DFT results

We ran r2SCAN meta-GGA on cubic CuO₃Ru (Im3̄, #204) and found that its net magnetic moment μ is 0.30 μB/atom. When La2AsTe (R-3m) is calculated with r2SCAN meta-GGA, the net magnetic moment μ is 0.00 μB/atom. We ran r2SCAN meta-GGA on hexagonal neodymium oxyhydride (P6̄2m, #189) (remark: 4f moments left out) and found that its net magnetic moment μ is 0.00 μB/atom. When tetragonal Co₅Fe₂Ti (P4/mmm, #123) is calculated with r2SCAN meta-GGA, the net magnetic moment μ is 1.75 μB/atom. When tetragonal Co₆Fe₄PdZr (P4/mmm, #123) is calculated with DFT (PBE), the net magnetic moment μ is 1.62 μB/atom. We ran HSE06 hybrid DFT on monoclinic F₆Li₅Na (C2/m, #12) and found that its net magnetic moment μ is 0.00 μB/atom. We ran r2SCAN meta-GGA on rhombohedral O₆Ra₂WZn (R3̄m, #166) and found that its net magnetic moment μ is 0.00 μB/atom. We ran r2SCAN meta-GGA on Mn2NiP2 (P-4m2) and found that its net magnetic moment μ is 0.00 μB/atom.